Computed values

Task: estimate the rev-vdW-DF2 result for CH3C(CH2)OH adsorbed on Ru(10-11).
Answer: minimum adsorbate–surface C–Ru distance 2.14 Å, minimum adsorbate–surface H–Ru distance 1.97 Å, minimum adsorbate–surface O–Ru distance 2.25 Å, adsorbate C–H bond length 1.15 Å, longest C–C bond in the adsorbed species 1.50 Å and adsorbate C–O bond length 1.45 Å

Q: What does transition-state theory on rev-vdW-DF2//r²SCAN+rVV10 give for the reaction MoOCl4 → MoOCl3* + Cl* at a full inhibitor layer of (dimethylamino)trimethylsilane (bound by SiMe3(NMe2) → SiC5H14N* + ½ H2; 2.0 per nm²) on clean tungsten (110) surface (1.48 nm² supercell, gas pressure 10 Pa) (remark: not checked against measurements; the inhibitors move aside, over an unknown barrier; with estimated vibrations)?
A: The Arrhenius activation energy at 400 °C, relative to the adsorbed state is 0.54 eV, the log10 of the first-order rate constant for reaction of the adsorbed species, in s⁻¹, at 400 °C is 9.2 and the base-10 logarithm of the per-site forward rate in s⁻¹ at 400 °C, assuming no reverse reaction is 4.1.

Task: estimate the ωB97X-D3(BJ) result for gaseous Zr(NH2)3⁺ (singlet, cation of: triamidozirconium).
Answer: Hirshfeld charge of the zirconium atom 1.13 e and Hirshfeld partial charge of each amido group -0.04 e

Task: estimate the r²SCAN+rVV10 result for polar orthorhombic (Pca21) HfO$_2$ with Si on 6.25% of the cation sites ((001) film, 0% epitaxial strain, one Hf$_{30}$Si$_2$O$_{64}$ SQS supercell).
Answer: volume per cation 32.96 Å3, mean displacement of the anions along the polar axis from the cubic fluorite positions 0.220 Å and (σ$_{xx}$ + σ$_{yy}$)/2 with z along the plane normal, tensile positive 0.1 GPa

Q: What does LC-ωPBE-D3(BJ)/SMD//B3LYP-D4 with no outer waters give for the ligand-exchange equilibrium [CrO$_2$F(OH)] + HF ⇌ [CrO$_2$F$_2$] + H$_2$O in water (remark: not checked against measurements, and ωB97M-V/SMD's mean absolute error on binding constants is 8.1 log units)?
A: The log_10 K (25 °C) is -1.0.

Task: estimate the PBEsol on HSE06 geometries result for nitrogen on the oxygen site in theta-alumina in No. 12 (charge +2, spin 1/2, on the O site with 3 Al at a mean 1.83 Å, about C1 symmetry, nucleus: O with 1 N at 1.38 Å and 2 Al at 1.85 to 2.24 Å, 1.38 Å from the atom with the most spin).
Answer: isotropic hyperfine interaction with the oxygen-17 nucleus -10.8 MHz, electron–nuclear dipolar coupling constant T for ¹⁷O (A∥ = A$_{iso}$ + 2T) -37.4 MHz, ¹⁷O quadrupole coupling constant -10.9 MHz and net unpaired spin inside the atomic Voronoi polyhedron 0.215 electrons

Task: estimate the ωB97X-D3(BJ) result for an intermediate in the gas-phase ligand-exchange reaction IrCl(CO)$_3$ + BH$_3$ → IrH(CO)$_3$ + BH$_2$Cl (spin multiplicity 1, containing both the breaking and the forming bonds).
Answer: length of the Ir–Cl bond that is cleaved in the reaction 2.55 Å, Ir-Cl Mayer bond order (bond broken by the reaction) 0.25, length of the B–H bond that is cleaved in the reaction 1.43 Å, B-H Mayer bond order (bond broken by the reaction) 0.38, d(Ir–H) for the bond formed by the reaction 1.71 Å and Ir-H MBO (bond formed on reaction) 0.47

Task: estimate the BEEF-vdW on rescaled rev-vdW-DF2 geometries result for one N atom replacing one Al atom 4.0 Å under the Al-terminated (110) face of Al$_3$Ta (N moves off-site on relaxation) (remark: the same calculation in rev-vdW-DF2 missed its lab check on pure metals).
Answer: N-on-Al defect formation energy E$_f$ (chemical potentials: gas-phase NH$_3$ − 3/2 H$_2$ for N, elemental solid for Al) 2.07 eV